{"compound": "(100)-oriented LiF surface", "system": "ligand transfer F* + BCl3 → Cl* + BFCl2, which hands Cl to a top Li atom (originally bonded to 5 F), surface unit cell of 1.18 nm²", "method": "r2SCAN+rVV10", "d_Cl-Li (new bond, product) [Å]": 2.37}